Simulation summary

compound & space group & system & functional & remark & result \\
\hline
acetylacetone (enol) adsorbed on bare θ-TaN(0001), ending in Ta & - & 1.12 intact molecules per nm² & r2SCAN+rVV10 & the surface is metastable, as it has a lower form & shortest bond from adsorbate C to surface Ta 2.16 angstrom; shortest bond from adsorbate O to surface Ta 2.10 angstrom; maximum change in C–O bond length upon adsorption 0.221 angstrom; largest Δd(C-C) on adsorption 0.117 angstrom; maximum change in O–H bond length upon adsorption -0.060 angstrom \\
a free-standing (101) film of 8 cation layers cut from polar orthorhombic (Pca21) HfO2 & - & polar axis c, with 3 × (O replaced by NH) on each face per 36 Å² cell & LDA on r2SCAN+rVV10 geometries & not checked against measurements; includes the effect of the field from its faces' net charge; it may have no barrier to the lower form; only metastable & slab excess energy over the bulk crystal and isolated NH3 and H2O at 0 K, divided by the combined area of both faces 3.357 J/m2; excess energy over the bulk monoclinic (P21/c) polymorph and free NH3 and H2O molecules at 0 K 1001.9 meV per cation; reaction energy relative to the bare film per O replaced by NH, with NH3 consumed and H2O released (negative if favorable) 0.872 eV \\
α-quartz SiO2(0001) surface at a geminal hydroxyl coverage of 9.7 nm⁻² & - & C atom (in C12H33N4Zr; bonded to 2 H, N and C; C-N 1.48 Å, C-C 1.51 Å) of reacted Zr(NEtMe)4 (turned into C12H33N4Zr (with H from the slab, on O)), adsorbate coverage of 0.70 per nm² & r2SCAN ΔSCF on r2SCAN+rVV10 geometries & not checked against measurements; other products may be lower & core-level C 1s binding-energy shift (relative to C bonded to 2 H, N and C in gaseous Zr(NEtMe)4) 0.76 eV; initial-state part of the C 1s shift (relative to C bonded to 2 H, N and C in gaseous Zr(NEtMe)4) 1.22 eV; final-state (screening) part of the C 1s shift (relative to C bonded to 2 H, N and C in gaseous Zr(NEtMe)4) -0.46 eV \\
gaseous IrH2F & - & name: fluorodihydridoiridium & ωB97M-V without VV10//ωB97X-D3(BJ) & not checked against measurements & electronic contribution to the mean static polarizability 5.71 Å3 \\
cubic Mo & Im-3m, cubic & brittle cleavage parallel to the (310) crystallographic plane, split where the atomic layer spacing is 1.00 Å & r²SCAN & r2SCAN probably overstates the clean faces' magnetism & energy per unit area to pull the two half-crystals rigidly apart by 1.4 Å 4.597 J/m2; energy per unit area to pull the two half-crystals rigidly apart by 1.9 Å 5.705 J/m2; energy per unit area to pull the two half-crystals rigidly apart by 2.6 Å 6.609 J/m2; energy per unit area to pull the two half-crystals rigidly apart by 3.6 Å 7.157 J/m2; ideal work of separation (rigid, fully separated) 7.414 J/m2 \\
gaseous WCl & - & - & PBE0-D3(BJ) & - & d_W-Cl (central atom-ligand bond) 2.264 angstrom; IAO atomic charge at the W centre 0.42 e; QTAIM charge on the central W 0.60 e \\
beta-Ga2O3 & - & manganese atom occupying a gallium lattice site (Mn_{Ga}), charge 0, spin 2, on the Ga site with 6 O at a mean 2.00 Å, about C1 symmetry, nucleus: Mn with 6 O at 1.92 to 2.21 Å, part of the defect and with the most spin & PBEsol on HSE06 geometries & transition-metal guests' couplings missed their lab check; the orbital term is left out, and may be large & isotropic ⁵⁵Mn HFC a_iso -112 MHz; uniaxial hyperfine parameter b of manganese-55 (defined by A∥ = a + 2b) 30.3 MHz \\
low-density amorphous InGaZnO4 (5.24 g/cm³) & - & Zn atom (bonded to 4 O; to 5 O without the defect; 2.24 Å from the defect) at an O vacancy (charge 0; the missing O was bonded to 2 In and 1 Zn; nearest metals In at 1.6 Å, In at 1.7 Å, Zn at 2.2 Å, Ga at 3.2 Å and Zn at 3.3 Å) & r²SCAN & such values missed their lab check; a learned potential made the glass & ⁶⁷Zn NQCC (C_Q) 25.4 MHz; electric-field-gradient (EFG) asymmetry η 0.23 \\
single gas-phase pair of neutral Ru and Bi atoms & - & lowest-energy spin-unrestricted solution found & scalar-relativistic ωB97M-V & unlike r2SCAN's & number of excess majority-spin electrons at a distance of 0.9 Å 1 \\
wurtzite AlN & P63mc & C on N's site next to interstitial H, charge +1, spin 1/2, about Cs symmetry, nucleus: Al with 3 N at 1.83 to 1.88 Å, 1 H at 1.97 Å and 1 C at 2.03 Å, 2.03 Å from the atom with the most spin, mean of 2 alike & DD-PBE0 on HSE06 geometries & the isotropic part lacks core polarization & a_iso(²⁷Al) -16.9 MHz; ²⁷Al dipolar hyperfine coupling b (A∥ = a_iso + 2b) 3.55 MHz \\
amorphous phase of In-Ga-Zn-O with 1:3:6 cation stoichiometry & - & Ga atom (neighbours O at 1.82, 1.89, 1.92, 2.03 and 2.05 Å; nearest metal Zn at 2.86 Å), defect-free, melt-quenched sample 4 & r2SCAN ΔSCF & not checked against measurements; a learned potential made the glass & Ga 2p XPS binding energy shift vs. the mean over Ga atoms in the defect-free film -0.25 eV \\
wurtzite ZnO (0001) slab model (space group P63mc, 6 cation layers, no substrate) & - & 2×2 supercell, 2 Cl⁻ adsorbed on the positive surface and as many H⁺ on the negative surface per 36 Å² cell & one-shot HSE06 on r2SCAN+rVV10 orbitals and geometries & not checked against measurements & surface energy γ (mean of both faces, relative to the crystal and free HCl at 0 K) 0.07 J/m2; excess energy over bulk wurtzite (space group P63mc) and isolated HCl at 0 K 13.8 meV per cation \\